DFT results

## reaction TiCp(NH)* → TiCpN* + H* on N/Ti-terminated TiN(100)
optB88-vdW//rev-vdW-DF2 results
remark: the same calculation in rev-vdW-DF2 missed its lab check; the barrier may be too low, as DFT didn't follow the whole path
activation energy from the adsorbed reactant: 1.07 eV

## 4-atom Ir cluster on a free-standing MoS2 monolayer with 1/16 of the top-layer S atoms removed, lowest-energy isomer identified, without surface reaction
r2SCAN+rVV10 results
remark: this method missed its lab check
formation energy per metal atom (reference: bulk metal): 2.11 eV
per-atom atomisation energy of the adsorbed cluster into gas-phase atoms, leaving the clean slab: 5.47 eV

## decomposition of surface-bound AlH2I to surface-bound AlH2 and iodine adatom on Mo(110)
rev-vdW-DF2 results
remark: this method missed its lab check; a bond is so stretched that an adsorbate may be little more than its pieces
activation energy from the adsorbed reactant: 0.04 eV

## diffusion of the Sc self-interstitial along the Σ11 (113)[1-10] symmetric tilt grain boundary in L12 Al3Sc
RPBE results
remark: not checked against measurements; the defect's lowest form includes an antisite, and might come apart
segregation energy referenced to the identical defect in bulk Al3Sc (negative values favor segregation): -1.89 eV

## Te-doped 3C-SiC (F-43m, 7.6×10²⁰ cm⁻³, 1.56% of C sites substituted), periodic dopants in charge state q = 0, undoped lattice parameters from r2SCAN, w/o SOC
LAK on r2SCAN geometries results
remark: not checked against measurements
number of free electrons per dopant atom: 2

## gas-phase ion-pair formation e⁻ + GeH2(iBu) → GeH(iBu)⁺ + H⁻ + e⁻
r2SCAN-D4//ωB97X-D3(BJ) results
remark: not checked against measurements
minimum energy thermochemically required for the reaction at 0 K: 9.54 eV

## gaseous Rh(OMe)2, name: dimethoxorhodium
r2SCAN-D4//ωB97X-D3(BJ) results
remark: not checked against measurements
IE_v: 8.24 eV
adiabatic ionisation potential (AIP) for forming the rearranged cation: 7.11 eV
vertical EA: 0.71 eV
EA_ad (rearranged anion structure): 1.53 eV
VDE (rearranged anion): 2.00 eV

## F_O in amorphous In-Ga-Zn-O (In:Ga:Zn = 1:1:2), site: O, original neighbors: Zn 1.94 Å, Zn 2.00 Å, In 2.12 Å, Ga 2.14 Å, Fermi level: CBM, reference states: ½F2 and ½O2
DD-PBE0 results
remark: a learned potential made the glass; not checked against measurements; one site in one model; includes a lasting rearrangement of the glass
defect formation energy, q = +1: -0.12 eV

## bare CoSi2(111), ending in a Si-Co-Si trilayer, surface Si atom (bonded to 3 Co and 3 Si, and to O of the adsorbate; 0.1 Å below the adsorbate-free surface's top heavy atom) beside intact adsorbed acetic acid, coverage 0.91 per nm²
r2SCAN+rVV10 results
remark: at best metastable, as a reacted form is lower
smallest bonded Si–Co distance: 2.26 Å
d_max(Si–Co): 2.28 Å
minimum bond distance r_min(Si–Si): 2.56 Å
longest Si–Si bond length: 2.59 Å
surface–adsorbate Si–O bond length: 1.81 Å

## antimony substituting for silicon at the Σ5 (210)[001] symmetric tilt grain boundary in fluorite NiSi2, one impurity atom per 1.30 nm²
RPBE results
remark: not checked against measurements; the cut leaves faces that lie above the crystal's plain ones
Rice-Wang strengthening energy per solute atom (positive = strengthening, negative = embrittling), solute left at its as-cleaved site: -0.87 eV

## reactant complex of the gas-phase reaction Si(CH3)3(NHSi(CH3)3) + Si(OH)(CH3)(OSiH3)2 → Si(CH3)(OSiH3)2(OSi(CH3)3) + Si(CH3)3(NH2), singlet; second reactant: a molecular model of a silanol beside a methyl; surface modeled: a low-k organosilicate
PBE0-D3(BJ)//ωB97X-D3(BJ) results
remark: not checked against measurements
H − H(separated reactants) at 298 K: -46.8 kJ/mol

## amorphous 5:1:3 indium-gallium-zinc oxide, O atom (bonded to 2 In and 1 Zn; 2.92 Å from the defect) at an O vacancy holding two H (charge +2; as one H on metal and a hydroxyl; the missing O was bonded to 3 In and 1 Zn; nearest metals In at 2.1 Å, In at 2.1 Å, In at 2.6 Å, Zn at 2.7 Å and In at 3.6 Å)
HSE06 on r2SCAN geometries results
remark: such values missed their lab check; a learned potential made the glass; includes a lasting rearrangement of the glass
nuclear quadrupole coupling constant C_Q of ¹⁷O: 3.51 MHz

## O vacancy with added N near the amorphous HfO2/amorphous In3GaZn2O8 interface, 0.5 Å from interface 1 on the amorphous In3GaZn2O8 side
HSE06 hybrid DFT results
remark: one site in one model; includes a wider rearrangement of the stack; not checked against measurements
energy gain on capture of a free N atom (positive if bound), Fermi level at the a-In3GaZn2O8 conduction band minimum: 4.02 eV

## gas-phase silylation Cu(acac)2 + SiH4 → Cu(SiH3)(acac) + Hacac, Hacac: acetylacetone (enol), acac: acetylacetonate
ωB97M-V//ωB97X-D3(BJ) results
remark: not checked against measurements
enthalpy of activation at 298 K (doublet pathway, from separated reactants): 152.0 kJ/mol

## RhAl in Pm-3m, interstitial F, most stable site, F next to 2 Al
r2SCAN meta-GGA results
QTAIM atomic charge q(F): -0.99 e
volume of the F atom's Bader basin: 8.5 Å^3

## free-standing monolayer 1H-MoS2 at 2% biaxial tension with two S vacancies, one in each face and as close as possible, plus one adsorbed Ag atom
HSE06+rVV10 on r2SCAN+rVV10 geometries results
remark: the same calculation in r2SCAN+rVV10 missed its lab check
−ΔE_ads at the most stable site, relative to the free atom: 2.86 eV
E_TS (through-sheet penetration, free atom = 0): -0.34 eV
energy relative to an adatom on the pristine sheet at its deepest site: -2.00 eV
energy at the top of the pass-through path measured from the adatom state on the pristine monolayer: 0.52 eV

## gaseous SiHFCl2, name: dichlorofluorosilane
ωB97X-D3(BJ) results
charge on the Si atom from Hirshfeld population analysis (HPA): 0.43 e
charge on the H atom from Hirshfeld population analysis (HPA): -0.05 e
charge on the F atom from Hirshfeld population analysis (HPA): -0.19 e
Hirshfeld charge on each Cl atom: -0.10 e

## isolated slab with 6 metal-atom layers built from bulk P42/nmc Hf0.5Zr0.5O2 in the (110) orientation, indexed on a 3.6 × 3.6 × 5.2 Å cell, Hf and Zr in alternate planes, 2×1 cell, bare, held to its symmetry
one-shot HSE06 on r2SCAN+rVV10 orbitals and geometries results
remark: not checked against measurements; keeps its phase only while its symmetry is held; the k-mesh can miss a band edge
energy from the valence band maximum to the vacuum level (average of both surfaces): 8.21 eV
mean of the top- and bottom-surface EAs: 3.18 eV
computed bandgap energy (counting any surface states): 5.0 eV

## GaN (10-10) surface, otherwise clean, reaction H* + H* → H2(g) (recombinative desorption) at two top atoms that surface each other across a trough (Ga-H and N-H), surface cell area 1.32 nm²
rev-vdW-DF2//r2SCAN+rVV10 results
remark: r2SCAN+rVV10 missed its lab check on barriers
activation barrier: 1.31 eV
reverse barrier from the adsorbed products: 0.13 eV
overall barrier height, largest energy difference between any state and a later, higher one, counting desorption: 1.31 eV

## bare Ru(0001), 1,3-diisopropylimidazol-2-ylidene adsorbed, 1.01 nm² cell, gas at 10 Pa
transition-state theory on rev-vdW-DF2//r2SCAN+rVV10 results
remark: this method missed its lab check on desorption; crowded by its periodic images
common logarithm of the fraction of sites occupied by the intact molecule at equilibrium at 250 °C, disregarding reactions: 0.0

## CF4 adsorbed on a bare NiSi(010) slab, Pnma convention with the shortest lattice constant along b, molecular adsorption, coverage 0.89 nm⁻²
r2SCAN+rVV10 results
remark: the thin slab distorts; the surface is metastable, as it has a lower form
shortest nonbonded distance from F of the adsorbed species to Ni of the substrate surface: 3.05 Å
maximum change in C–F bond length upon adsorption: -0.003 Å

## InGaZnO4 in the amorphous phase, O atom (bonded to 2 In and 2 Ga; 2.79 Å from the defect) at an O vacancy holding one H (charge -1; as H on metal; the missing O was bonded to 1 In, 1 Ga and 1 Zn; nearest metals Ga at 1.8 Å, Zn at 2.1 Å, In at 2.6 Å, Zn at 2.7 Å and Zn at 3.3 Å)
LAK on r2SCAN geometries results
remark: such values missed their lab check; a learned potential made the glass; it may ionize in a larger cell; metals trap two of the electrons, and in HSE06 such forms are almost never as stable as charge +1; includes a lasting rearrangement of the glass
nuclear quadrupole coupling constant C_Q of ¹⁷O: 1.76 MHz

## interstitial Mg atom in sp²-bonded a-BN, 0 charge state, average over supercells
HSE06 on r2SCAN geometries results
remark: not checked against measurements; the glass is a bond-switching model; may be too low, as a lower state was found
overall barrier to travel 10 Å from the most stable position: 2.64 eV

## amorphous SiO2 with 4.1×10¹⁴ OH/cm², reaction O-H* + Hf(OiPr)4 → O-Hf(OiPr)3* + iPrOH (Hf(OiPr)4 = tetraisopropoxohafnium) at a full inhibitor layer of acetic acid (bound by AcOH + OH* → C2H3O2* + H2O; 3.4 per nm²), 1.45 nm² surface unit cell, gas-phase pressure of 10 Pa
transition-state theory on ωB97M-V//r2SCAN+rVV10 results
remark: not checked against measurements; from a constrained structure, not a true saddle; one patch of a glass that a learned potential made; the separated products may be too high; the slab has a lower form; the true top may be higher; with estimated vibrations
log10 of the net rate per site in s⁻¹ at 150 °C, ignoring competing reactions: 2.8
log10 of the net rate per site in s⁻¹ at 250 °C, ignoring competing reactions: 3.1
log10 of the net rate per site in s⁻¹ at 350 °C, ignoring competing reactions: 1.8

## gaseous Fe(allyl)⁻, anion of: (allyl)iron
ωB97M-V//ωB97X-D3(BJ) results
spin multiplicity of the ground state: 5

## gas-phase reaction InBr3(PMe3) → InBr3 + PMe3
PBE0-D3(BJ) results
d(In-P) to the leaving ligand in the reactant: 2.586 Å
Wiberg-Mayer bond order to the leaving group (total): 0.61
k_rel (relaxed force constant) of the bond undergoing dissociation: 99 N/m
total Bader charge of the departing ligand in the reactant complex: 0.32 e
electronic dissociation energy with fragments kept at their geometries in the reactant: 194 kJ/mol

## amorphous indium-gallium oxide (1:2 In:Ga), O atom (bonded to 2 In and 1 Ga; 3.27 Å from the defect) at interstitial H (charge +1; as a hydroxyl; nearest metals Ga at 2.5 Å, In at 2.6 Å, In at 2.6 Å, In at 2.9 Å and In at 2.9 Å)
r2SCAN meta-GGA results
remark: such values missed their lab check; a learned potential made the glass; includes a lasting rearrangement of the glass
nuclear quadrupole coupling constant C_Q of ¹⁷O: 5.30 MHz
asymmetry parameter η of the electric field gradient tensor: 0.43

## Ru-doped Cu Σ5 (310)[001] symmetric tilt grain boundary (fcc), one impurity atom per 0.81 nm²
DFT (PBEsol) results
remark: the same calculation in r2SCAN missed its lab check
minimum segregation energy over all sites, relative to a substitutional site in bulk Cu (negative if bound): -0.24 eV

## amorphous Ga-Zn oxide (Ga:Zn = 1:2), O atom (bonded to 1 Ga and 2 Zn; 2.89 Å from the defect) at an O vacancy holding one H (charge +1; as H on metal; the missing O was bonded to 2 Ga and 1 Zn; nearest metals Ga at 1.8 Å, Zn at 1.9 Å, Zn at 2.5 Å, Ga at 3.2 Å and Zn at 3.6 Å)
r2SCAN meta-GGA results
remark: such values missed their lab check; a learned potential made the glass; includes a lasting rearrangement of the glass
nuclear quadrupole coupling constant C_Q of ¹⁷O: 5.11 MHz
asymmetry parameter η of the electric field gradient tensor: 0.49

## gas-phase reaction [Be(NMe2)2]2 → 2 Be(NMe2)2
a collision-limit estimate on PBE0-D3(BJ) results
remark: not checked against measurements
upper limit of log10 k∞ (k∞ in s⁻¹) at 200 °C: -5.5
upper limit of log10 k∞ (k∞ in s⁻¹) at 300 °C: -1.1
upper limit of log10 k∞ (k∞ in s⁻¹) at 400 °C: 2.0

## amorphous SiO2 capacitor with W(110) electrodes and 1.8 excess O atoms per nm², W atom (bonded to 14 W at 2.72 to 3.17 Å; 4.4 Å into the electrode from the electrode's outer plane) in a stack
r2SCAN meta-GGA results
remark: one small model of the interface; the stack has a lower, rebuilt form
ground-state QTAIM charge of W: 0.01 e

## hydroxylated monoclinic HfO2(-111), with 2.3 terminal OH and 2.3 bridging OH per nm², intact adsorbed Mo(CO)6, coverage 0.76 per nm²
r2SCAN on r2SCAN+rVV10 geometries results
remark: a bond of the surface opens
ΔE_vac relative to the adsorbate-free surface: 0.35 eV